rev-vdW-DF2 gives the reaction Zn(C2H5)* + MoOF4* → Zn(C2H5)F* + MoOF3* on Mo(110) (remark: this method puts whole depositions too far uphill) an energy change of the surface reaction, each species adsorbed on its own of -0.17 eV. HSE06 on r2SCAN geometries gives an O atom (bonded to 2 In and 2 Ga; 3.63 Å from the defect) at an O vacancy holding two H (charge +2; as one H on metal and a hydroxyl; the missing O was bonded to 3 In and 1 Ga; nearest metals In at 2.1 Å, Ga at 2.1 Å, In at 2.4 Å, In at 2.6 Å and In at 3.3 Å) in In-Ga-O in the amorphous phase (In:Ga at. ratio 2:1) (remark: such values missed their lab check; a learned potential made the glass) a C_Q (e²qQ/h) of ¹⁷O of 2.75 MHz.